Simulation summary

Compound	Symmetry	Method	Remark	Result	experimental value
La2SnTe3	P42/nmc	HSEsol	-	theoretical band gap 0.32 eV	-
Fe2F7	Imma	PBE	-	volume 16.0 Å³/atom	-
Na2VTeO6	Ima2	HSE06	-	theoretical band gap 3.13 eV	-
ScCu2Si2	I4/mmm	PBE	-	volume 14.8 Å³/atom	-
WTe2O7	Pmn21	r²SCAN+D4	-	density 5.82 g/cm³; energy above competing phases 66 meV/atom	-
Cs2SnF6	P-3m1	HSEsol	-	theoretical least direct gap 8.14 eV; density 4.86 g/cm³	-
CuHg2InTe4	I-42m	r²SCAN	-	net magnetic moment 0.00 μB/atom	-
LaNbSi	P4/nmm	r²SCAN	-	formation energy -0.61 eV/atom	-
spinel LiCrGeO4	Imma	r²SCAN	-	density 4.70 g/cm³; energy above competing phases -30 meV/atom; cohesive energy 5.10 eV/atom	LiCrGeO4 (spinel, Fd-3m): density = 4.72 g/cm³ (X-ray density)
MgZn2P2	P-3m1	r²SCAN	-	formation energy -0.49 eV/atom	-
PbMnO3	Fd-3m	r²SCAN+U	-	net magnetic moment 0.55 μB/atom	-
CaVO3	Imma	r²SCAN	-	net magnetic moment 0.20 μB/atom	-
Li6NBr3	Fm-3m	HSE06	-	formation energy -1.13 eV/atom	-
TaSbO3	I-4	r²SCAN+D4	-	density 7.65 g/cm³; energy above competing phases 207 meV/atom	-
Hg6B8O15	C2/c	r²SCAN+rVV10	-	formation energy -1.86 eV/atom	-
Nowotny–Juza LiMgAs	-	r²SCAN	-	electronic permittivity by r2SCAN 6.80	-
Eu2AlTaO6	R-3	PBE	-	density 8.41 g/cm³; cohesive energy 6.43 eV/atom	-
LaCoN	P6_3/mmc	r²SCAN	-	density 5.93 g/cm³; cohesive energy 5.23 eV/atom; states at Fermi level 0.714 per eV per atom	-
Nb5Te4	I4/m	r²SCAN	-	density 8.11 g/cm³; energy above competing phases 17 meV/atom; cohesive energy 5.03 eV/atom; states at Fermi level 0.57 per eV per atom	-
KPd2H2	C2/m	r²SCAN	-	density 5.23 g/cm³; cohesive energy 2.90 eV/atom; states at Fermi level 0.181 per eV per atom	-
LiLa2SbO6	P21/c	HSE06	-	net magnetic moment 0.00 μB/atom	-
Mg2CoH7	Fm-3m	r²SCAN	-	density 2.91 g/cm³; energy above competing phases 154 meV/atom; cohesive energy 2.55 eV/atom	-
PbO	P-43m	r²SCAN+rVV10	-	density 9.94 g/cm³; energy above competing phases 132 meV/atom; cohesive energy 4.11 eV/atom	PbO (phase not stated): density = 9.21 g/cm³, cohesive energy = 661.5 kJ/mol (298.15 K, atomisation enthalpy at 298 K)
Ba3Tm4O9	R3	HSE06	4f moments left out	net magnetic moment 0.00 μB/atom	-
CsCr2F6	Imma	PBE+U	-	formation energy -3.05 eV/atom	-
MgCoNi	Cmcm	r²SCAN	-	volume 13.1 Å³/atom	-
SrCaNCl	P21/m	r²SCAN+rVV10	-	theoretical band gap 2.37 eV	-
Na2MnSnSe4	I-4	r²SCAN	-	largest atomic moment 4.27 μB; magnetisation 0.00 T; lead of parallel spins over the best other order -8 meV per magnetic atom	-
Cs2LiFe2S4	C2	r²SCAN	-	theoretical least direct gap 1.42 eV	-
RbV2OTe2	P4/mmm	r²SCAN+rVV10	-	volume 23.2 Å³/atom	-
Lu2CI2	R-3m	DD-r²SCANH with spin-orbit coupling	-	excess of the least direct gap over the band gap by DD-r2SCANH 0.90 eV	-
CsAgO2	Cmcm	r²SCAN+rVV10	-	shear modulus 12 GPa; Young's modulus 32 GPa	-